We ran a tunnelling model on HSE06 + spin-orbit coupling on Si-site P at the junction of amorphous Ti0.50(Si,Ge)0.50 with Si0.5Ge0.5 (sample no. 1, layer 3, site no. 1, local environment: 2 Ge, 2 Si) and found that its log10(contact resistivity in ohm-cm²) is -9.46.
We ran r²SCAN (CP2K, on a learned potential's structure, mesh ang: 28, transmission mesh ang: 130) on the Ru(10-14) GB with O_i at site 1 and O_Ru at the small-volume site and found that its specific resistance AR is 0.781 fΩ m².
We ran BEEF-vdW (Quantum ESPRESSO) on O2 on Re(0001) in the presence of 1/4 ML of O adatoms (remark: may be unconverged) and found that its work function before O2 adsorption is 5.45 eV.
When a (11-21) grain boundary in Ru is calculated with r²SCAN, the grain boundary energy per unit area is 1.02 J m-2, the grain boundary excess volume is 0.0537 angstrom and the specific resistance AR is 0.409 fΩ m².
We ran HSE06 + spin-orbit coupling on As for Si in the film (site 3, with 3 Y and 3 Si as neighbours) at a contact of amorphous Y0.33Si0.67 on Si, sample 4 and found that its impurity segregation energy from the bulk is -1.35 eV and its ΔΦ_Bn is 0.142 eV.
When Si-site Se at the junction of amorphous Ti0.33(Si,Ge)0.67 with Si0.5Ge0.5 (sample no. 4, layer 4, site no. 2, local environment: 3 Ge, 1 Si) is calculated with r²SCAN, the added volume ΔV from the dopant is 7.86 Å³, the energy retained once the dopant has been removed is 0.00081 eV and the magnitude of the residual volume change after removing the dopant is 0.036 Å³.
We ran CCSD(T) (PySCF, basis: cc-pwCVTZ, core: correlated) on the insertion of Al(SiH3) into the H3C–SiH3 bond and found that its ΔE_ST of the inserting species is 141.36 kJ mol⁻¹.
When Ga hopping along Si⁰-Si³⁺-O at a rough Si(001)/SiO2 interface (entry 2: Si-Si 2.27 Å, Si-O-Si 124°) with charge +1 is calculated with HSE06 (VASP, on relaxed structures, force limit: 0.02, mesh: 3, test path: True), the E_m is 4.09 eV.
We ran r²SCAN (our DFT code, on a learned potential's structure, mesh ang: 32) on a Σ3(111) grain boundary in W (structure 2) with a vacancy at the compressed site and found that its grain boundary segregation energy per defect is -4.21 eV.
We ran r²SCAN on a Σ13(320) grain boundary in Mo with vacancies at both the loose site and the tight site and found that its grain boundary segregation energy per defect is -2.76 eV, its grain boundary energy per unit area is 2.204 J m-2 and its grain boundary excess volume is 0.274 angstrom.
When the Σ3(112) tungsten grain boundary with hydrogen in interstice 3 and silicon replacing the host atom at the tight site is calculated with r²SCAN (our DFT code, on a learned potential's structure, mesh ang: 24, spin orbit: True), the grain boundary segregation energy per defect is -0.1 eV.
We ran HSE on the O–Si⁴⁺–O migration pathway of hydrogen around site 14 at the interface between Si(001) and SiO2 (model A, Si–O–Si angles of 140° and 130°) and found that its E_final − E_initial for the jump is 0.270 eV.
We ran r²SCAN on the Ru (31-40) grain boundary (structure 2) with substitutional C at the loose site and found that its grain boundary segregation energy per defect is 0.72 eV, its grain boundary energy per unit area is 2.32 J m-2, its grain boundary excess volume is 0.617 angstrom and its specific resistance AR is 1.040 fΩ m².
We ran HSE06 + spin-orbit coupling on Sb substituting for Si in plane 2 (site 1, 4 Si neighbors) at the a-Ti0.50Si0.50/Si interface, sample 1 and found that its impurity segregation energy from the bulk is -0.81 eV and its ΔΦ_Bn is -0.072 eV.
We ran r²SCAN (our DFT code, cutoff ev: 600, free layers: 4, k points: 16, layers: 7) on O on Al–Pd–Al(111) under +2% strain and found that its incremental adsorption energy of O from 1/2 to 1 ML coverage is -5.76 eV.
When O2 on O/Nb(110) (3/8 ML O*, adjacent to the pair) is calculated with the mean of r²SCAN and BEEF-vdW, the activation energy for O2 dissociation is 0.00 eV, the adsorption energy of dissociatively adsorbed O2 is -9.09 eV and the work function before O2 adsorption is 4.69 eV.
We ran kinetic Monte Carlo on the mean of r²SCAN and BEEF-vdW on oxygen on Os(0001), after 30 L of O2 at 400 K and found that its oxygen coverage is 0.56 ML.
We ran PET-MAD (a learned potential) on a Σ5(310) grain boundary in Mo with O at interstitial site 1 (2-fold supercell) and found that its grain boundary segregation energy per defect is -1.98 eV, its grain boundary energy per unit area is 0.63 J m-2 and its grain boundary excess volume is 0.299 angstrom.
We ran HSE06 (CP2K, on relaxed structures) on the iodine jump along Si(IV)-O-Si(IV) in amorphous SiO2 model A (across bridge 3, Si-O-Si bond angle of 123°) and found that its defect formation energy E_form, taking the atom in crystalline silicon as the reference is -1.36 eV.
When O* on strained Hf(0001) (ε = -3%) is calculated with r²SCAN (VASP, free layers: 2, k points: 12, layers: 4), the O adsorption energy at 1/4 ML coverage is -6.41 eV, the ΔE_ads(O, 1/4 → 1/2 ML) is -6.16 eV and the incremental adsorption energy of O from 1/2 to 1 ML coverage is -5.35 eV.
When carbon replacing silicon at site 3 (surrounded by 2 Ti and 3 Si) in atomic plane 1 of sample 4 of an amorphous Ti0.50Si0.50 contact on silicon is calculated with HSE06 + spin-orbit coupling, the impurity segregation energy from the bulk is -0.71 eV and the ΔΦ_Bn is -0.021 eV.
We ran r²SCAN on the C-doped Mo Σ27(552) grain boundary (interstitial site 1) and found that its grain boundary segregation energy per defect is -2.02 eV, its grain boundary energy per unit area is 1.38 J m-2 and its grain boundary excess volume is 0.319 angstrom.
When the Si jump along O-Si⁴⁺-O around site 25 (Si-O-Si bond angles of 141° and 127°) in Si(110)/SiO2 interface model D is calculated with HSE06 (CP2K, on relaxed structures, arrangements: 3), the E_final − E_initial for the jump is 0.800 eV.
When the As jump between two O neighbors of Si⁴⁺ around site 105 in oxygen-deficient amorphous SiO2 (one O vacancy, Si-O-Si = 144° and 167°) is calculated with HSE, the defect formation energy E_form, taking the atom in crystalline silicon as the reference is 3.69 eV.